compound; symmetry; method; result
VTi2Li2N5; P-1; DFT-r2SCAN; formation energy -1.4 eV/atom
Cu5YS4; P2/c; r2SCAN+rVV10; calculated least direct gap 1.36 eV